Calculated properties

RPBE run on (011̄8)-oriented TiHf₃C₄ surface (R3̄m), slab: large finished: E_ads(H) from RPBE = -0.55 eV, E_ads(N) from RPBE = -0.16 eV, RPBE adsorption energy of H relative to that of N = -0.39 eV
RPBE run on KMo5Se2S8 (P-1), (001) surface, slab: large finished: E_ads(H) from RPBE = 0.00 eV, E_ads of OH (RPBE) = 1.19 eV, E_ads(H) − E_ads(OH) (RPBE) = -1.19 eV
RPBE run on (111)-oriented Rh₆NiMg₄As₆ surface (Im3̄m) finished: E_ads(H) from RPBE = -0.34 eV, E_ads of CH₃ (RPBE) = 1.12 eV, E_ads(H) − E_ads(CH₃) (RPBE) = -1.46 eV
RPBE run on Co2Ni3P3 (I-4m2), (001) surface finished: E_ads(H) from RPBE = -0.29 eV, E_ads(S) from RPBE = -0.31 eV, RPBE adsorption energy of H relative to that of S = 0.02 eV
RPBE run on LiPrCo26Ni14Al4B12 (R3m), (0001) surface finished: E_ads(H) from RPBE = -0.46 eV
RPBE run on (010)-oriented Hf₂MgN₃ surface (Pnma), slab: large finished: E_ads(H) from RPBE = -0.12 eV
RPBE run on Ni2Zn3Si (Fd-3m), (100) surface, slab: large finished: E_ads(H) from RPBE = -0.26 eV, E_ads(S) from RPBE = -1.12 eV, RPBE adsorption energy of H relative to that of S = 0.86 eV
RPBE run on (210)-oriented NiNbSi surface (Pnma), slab: large finished: E_ads(H) from RPBE = -0.63 eV
RPBE run on ScTi2GeN2 (P63/mmc), (10-10) surface, slab: large finished: E_ads(H) from RPBE = 0.22 eV
RPBE run on (100)-oriented Ag₂Pt₇U surface (C2/m) finished: E_ads(H) from RPBE = -0.25 eV, E_ads(S) from RPBE = -0.96 eV, RPBE adsorption energy of H relative to that of S = 0.71 eV
RPBE run on (100)-oriented cubic antiperovskite ZnNi₃N surface finished: E_ads(H) from RPBE = -0.27 eV, E_ads of OH (RPBE) = -0.14 eV, E_ads(H) − E_ads(OH) (RPBE) = -0.13 eV
RPBE run on (112̄0)-oriented Ga₂NiCoGe surface (P3m1) finished: E_ads(H) from RPBE = -0.14 eV, E_ads of OH (RPBE) = 0.06 eV, E_ads(H) − E_ads(OH) (RPBE) = -0.20 eV
RPBE run on Th₃AsSe₂ (Immm) finished: E_ads(H) from RPBE = -0.15 eV, E_ads of OH (RPBE) = -1.80 eV, E_ads(H) − E_ads(OH) (RPBE) = 1.65 eV
RPBE run on Ta3Au2C2 (R-3m), (0001) surface finished: E_ads(H) from RPBE = 0.25 eV
RPBE run on Ta8Nb8PbSe7 (P4mm), (001) surface, slab: large (remark: relaxed again to a c axis 27% longer than its try's) finished: E_ads(H) from RPBE = 0.36 eV, E_ads(N) from RPBE = -0.58 eV, RPBE adsorption energy of H relative to that of N = 0.94 eV
RPBE run on (110)-oriented L21 SnNi₂Mg surface finished: E_ads(H) from RPBE = -0.45 eV
RPBE run on (0001)-oriented Ge₄₀Sb₇ surface (P31m) finished: E_ads(H) from RPBE = -0.40 eV, E_ads of OH (RPBE) = -0.36 eV, E_ads(H) − E_ads(OH) (RPBE) = -0.03 eV
RPBE run on (0001)-oriented Al₁₁Ni₄Co₅ surface (R3̄m), slab: large finished: E_ads(H) from RPBE = -0.22 eV, E_ads(N) from RPBE = 0.07 eV, RPBE adsorption energy of H relative to that of N = -0.30 eV
RPBE run on (001)-oriented Pd₄MnI surface (I4/mmm) finished: E_ads(H) from RPBE = -0.09 eV
RPBE run on Nd4SmTbTa2N8 (C2), (20-1) surface finished: E_ads(H) from RPBE = -0.43 eV, E_ads(O) from RPBE = -1.27 eV, RPBE adsorption energy of H relative to that of O = 0.84 eV
RPBE run on (001)-oriented AuReTa₂ surface (P4/nmm), slab: large finished: E_ads(H) from RPBE = 0.05 eV